First-principles data

Q: What does r2SCAN shifted to the HSE06 gap give for Li4Sr3Ge2N6 (C2/m, no. 12)?
A: The n at 589 nm along the indicatrix axis 36° from the crystallographic c axis is 2.22, the n (λ = 589 nm, E at 35° to a) is 2.30 and the refractive index along the b axis at 589 nm is 2.32.